Calculated properties

crystal & space group & theory & result \\
\hline
PmHoO2Te & P21/m, #11 & r²SCAN & mean Bader basin volume (Pm) 17.7 Å³; mean Bader basin volume (Ho) 14.9 Å³; mean Bader basin volume (O) 14.0 Å³; mean Bader basin volume (Te) 44.7 Å³ \\
Ca2Ag3 & Cmce, #64 & r²SCAN & plasma frequency 4.47 eV; rms Fermi velocity 6.40 ×10⁵ m/s; resistivity times mean free path 17.0 ×10⁻¹⁶ Ω m²; lowest plasma frequency 3.68 eV; highest plasma frequency 5.44 eV; resistivity times mean free path along best axis 12.8 ×10⁻¹⁶ Ω m² \\
Cu2(SeH)Se & C2/m, #12 & r²SCAN+rVV10 & volume 17.0 Å³/atom \\
Sr5CaSb4 & C2/m, #12 & r²SCAN+rVV10 & hole mass (along c) 0.12 m_e; hole mass (along b) 0.87 m_e \\
Pd6Au5Sb & Immm, #71 & r²SCAN & absorption of a small sphere in water (400 to 700 nm) 21 μm²/μm³; absorption of a small sphere in water (700 to 1350 nm) 4.5 μm²/μm³ \\
Y4PtZn & F-43m, #216 & r²SCAN & nearest neighbours (Y–Pt) 2.83 Å; nearest neighbours (Zn–Zn) 3.03 Å; nearest neighbours (Y–Zn) 3.25 Å \\
La3Pd5 & P-62m, #189 & r²SCAN & unscreened plasma energy of free electrons 2.56 eV; least unscreened plasma energy over polarisations 2.50 eV; lowest plasmon 10.40 eV; sunlight absorbed by an opaque piece 49 %; daylight through a 10 nm film 29 %; width of hyperbolic range 0.00 eV \\
CuMgO2 & P21/m, #11 & HSE & computed least direct gap 3.57 eV \\
AgInHfTe3 & P21/m & r²SCAN+rVV10 & hole mass (at 3° from the normal to the ab plane) 0.30 m_e; hole mass (along b) 0.60 m_e; hole mass (at 3° from a) 1.3 m_e \\
Sc4TiO4Se4 & C2/m & r²SCAN & electrons per atom (filled shells, Se 4p) 4.7; band centre from the valence band top (filled shells, Se 4p) -2.33 eV \\
orthorhombic antiperovskite Ca3GeO & Pnma, #62 & r²SCAN with spin–orbit coupling & valence split off energy 0.15 eV; valence spin splitting 0.00 meV; valence spin splitting coefficient α 0.00 eV Å; conduction spin splitting 0.00 meV; conduction spin splitting coefficient α 0.00 eV Å \\
La2PtAuAl6 & P4mm, #99 & r²SCAN & elastic constant (C11) 156 GPa; elastic constant (C12) 49.6 GPa; elastic constant (C13) 71.3 GPa; elastic constant (C33) 157 GPa; elastic constant (C44) 56.8 GPa; elastic constant (C66) 52.2 GPa \\